Formula  System  Method  Average distance from platinum to the coordinated carboxyl oxygen [Å]  Mean Pt–O(hydroxido) bond length [Å]  Mean Pt–O(aqua) distance [Å]  Number of hydrogen bonds accepted from the solute by outer-shell water molecules  Number of hydrogen bonds accepted from outer-sphere water molecules
[Pt(C2H3O2)(OH)(H2O)2](aq)  square planar, singlet, ligand bound by 1 carboxyl O; ligand, in any protonation state: acetate  B3LYP-D4/C-PCM with 12 explicit outer waters  2.061  2.012  2.045  3  4